First-principles data

formula & symmetry & case & method & remark & ⁷⁵As isotropic hyperfine coupling constant a$_{iso}$ [MHz] & ⁷⁵As anisotropic hyperfine constant b (A∥ = a + 2b) [MHz] \\
\hline
zinc-blende GaAs & F-43m & Na on Ga's site, charge -1, spin 1/2, about C3v symmetry, nucleus: As with 4 Ga at 2.45 to 2.46 Å, 3.59 Å from the atom with the most spin, mean of 3 alike & PBEsol on HSE06 geometries & the isotropic part lacks core polarization; in a test radical the isotropic part was over 25% off the all-electron value & 23.7 & 17.0 \\